First-principles data

SCAN gives CaRu2HfO6 (space group #155) (remark: doubtful: it includes the strain energy of another functional's geometry) a formation energy per atom of -2.13 eV/atom. PBE+U predicts that Be2Y2MnO7 (space group P-421m) has a volume per atom of 11.1 A^3/atom.